DFT results

Rh + Te system (two neutral atoms in free space), zero of energy at infinitely separated atoms, lowest electronic state obtained by scalar-relativistic LDA (remark: not checked against measurements) -> interatomic potential at 0.8 Å 641.8 eV, interatomic potential at 0.9 Å 402.0 eV, interatomic potential at 1 Å 257.9 eV, interatomic potential at 1.1 Å 166.3 eV, interatomic potential at 1.2 Å 105.8 eV, interatomic potential at 1.3 Å 66.24 eV
In + Re system (two neutral atoms in free space), zero of energy at infinitely separated atoms, lowest electronic state obtained by scalar-relativistic Hartree-Fock (remark: not checked against measurements; lacks spin-orbit coupling, which matters here) -> interatomic potential at 1.1 Å 184.7 eV, interatomic potential at 1.2 Å 123.4 eV, interatomic potential at 1.3 Å 83.74 eV, interatomic potential at 1.4 Å 57.07 eV, interatomic potential at 1.5 Å 39.44 eV, interatomic potential at 1.6 Å 26.69 eV